At the DFT (PBEsol) level, an As-for-Al substitution (As_Al) in wurtzite AlN (charge state q = 0) shows an on-site IFC of As (softest axis) of 15.3 eV/Å², an on-site IFC of As (intermediate axis) of 15.3 eV/Å² and a largest eigenvalue of the on-site force-constant matrix of As of 18.8 eV/Å². According to r2SCAN meta-GGA, an As-for-Ga substitution (As_Ga) in beta-Ga2O3 (q = +2 defect at the Ga(oct) position) has an on-site IFC of As (softest axis) of 28.5 eV/Å², an on-site IFC of As (intermediate axis) of 32.5 eV/Å² and a largest eigenvalue of the on-site force-constant matrix of As of 34.5 eV/Å². According to r2SCAN meta-GGA, an As-for-Zn substitution (As_Zn) in rhombohedral zinc indium gallium oxide (ZnInGaO4) (R3m, rhombohedral) (ordered cell, defect charge +1) has an on-site IFC of As (softest axis) of 18.0 eV/Å², an on-site IFC of As (intermediate axis) of 18.3 eV/Å² and a largest eigenvalue of the on-site force-constant matrix of As of 21.5 eV/Å². According to r2SCAN meta-GGA, an As-for-O substitution (As_O) in α-BeO (q = -1) has a direction-independent on-site spring constant k of arsenic of 29.6 eV/Å².